Calculated properties

Crystal & Space group & Case & Method & Remark & Result \\
\hline
RhSi (rhodium silicide) & Pnma, no. 62 & dissolved Ti, element-rich limits at μi = μi(pure element) or where a vacancy formation energy reaches zero, other compounds neglected & optB86b-vdW on r2SCAN geometries & the same calculation in r2SCAN missed its lab check; this route is in doubt & activation energy for Rh-vacancy-mediated diffusion at equilibrium under Rh-rich conditions, referenced to the most stable site 6.96 eV; activation energy for Rh-vacancy-mediated diffusion at equilibrium under Si-rich conditions, referenced to the most stable site 3.83 eV \\
amorphous Ga2O3 & - & O atom (bonded to 3 Ga; 2.49 Å from the defect) at an O vacancy holding one H (charge +1; as H on metal; the missing O was bonded to 3 Ga; nearest metals Ga at 1.8 Å, Ga at 2.1 Å, Ga at 2.4 Å, Ga at 3.2 Å and Ga at 3.5 Å) & LAK on r2SCAN geometries & such values missed their lab check; a learned potential made the glass & ¹⁷O quadrupolar coupling constant C_Q 6.15 MHz \\